Crystal & Functional & Closest atomic contact across the interface [Å] & Interface dipole barrier [eV] \\
\hline
tetragonal thorium oxytelluride (001) with a B2 NdHg (100) overlayer & r2SCAN+rVV10 & 3.14 & -1.29 \\